First-principles data

Within HISS, O vacancy with 2 added H atoms near the amorphous Al2O3/amorphous InGaZnO4 interface (distance from interface 1 into the amorphous Al2O3: 0.6 Å) (remark: one site in one model; the passivant doesn't stay bonded at the defect; the same calculation in HSE06 missed its lab check) is found to have an E(+4/+2) − EV, with EV of amorphous InGaZnO4 of 3.28 eV.
Within HSE06, O vacancy with 2 added H atoms near the amorphous SiO2/amorphous InGaZnO4 interface (distance from interface 1 into the amorphous SiO2: 1.6 Å) (remark: one site in one model; one charge is only metastable; includes a wider rearrangement of the stack; its depth differs with its charge; this method missed its lab check) is found to have an E(+2/+1) − EV, with EV of amorphous InGaZnO4 of 7.01 eV and an E(+2/0) − EV, with EV of amorphous InGaZnO4 of 3.56 eV.